First-principles data

## Pt2Pd3Cu (space group P4/mmm, No. 123), (101) surface plane, 10.7 Å film
DFT-PBEsol results
surface energy per unit area: 2.02 J m⁻²

## Sc2Au3In (space group P-3m1), (10-10) surface, 4.1 Å film
r²SCAN+SOC results
remark: doubtful: it includes the strain energy of another functional's geometry
surface energy per unit area: 1.22 J m⁻²

## Pd3Ag8 (space group C2/m, No. 12), (100) surface plane, 8.6 Å film
WC results
remark: doubtful: it includes the strain energy of another functional's geometry
surface energy per unit area: 1.36 J m⁻²

## perovskite YbVO3, (001) surface plane, 5.2 Å film
PET-OMat-S (machine-learned potential) results
surface energy per unit area: 1.56 J m⁻²

## Ti4TaRu (space group C2/m, No. 12), (010) surface plane, 6.7 Å film
MACE-MPA-0 (machine-learned potential) results
surface energy per unit area: 1.94 J m⁻²

## Fe2Mo (space group P63/mmc), (10-10) surface, 4.0 Å film
DFT-PBEsol results
surface energy per unit area: 3.38 J m⁻²

## Hf2Co3Ge (space group P63/mmc, No. 194), (10-10) surface plane, 12.9 Å film
DFT-r2SCAN results
surface energy per unit area: 2.64 J m⁻²

## ScInSe2 (space group R-3m, No. 166), (11-20) surface plane, 5.8 Å film
MS2 results
remark: doubtful: it includes the strain energy of another functional's geometry
surface energy per unit area: 0.70 J m⁻²